Calculated properties

| compound | case | method | remark | O K-edge onset energy relative to that of the same atom in the defect-free cell [eV] | change in oxygen K-edge X-ray absorption centroid energy from that of the same atom without the defect [eV] |
|---|---|---|---|---|---|
| amorphous gallium zinc oxide with an atomic Ga:Zn ratio of 5:1 | O atom (neighbours Ga at 1.81 Å (which has 4 O), Ga at 1.82 Å (4 O), Zn at 2.07 Å (4 O); 3.41 Å from the defect) at an O vacancy (charge 0; the missing O was bonded to 2 Ga and 1 Zn; nearest metals Ga at 1.2 Å, Ga at 1.6 Å, Zn at 2.5 Å, Ga at 3.1 Å and Ga at 3.3 Å) | r2SCAN with a full core hole | such values missed their lab check; a learned potential made the glass | -0.36 | 0.22 |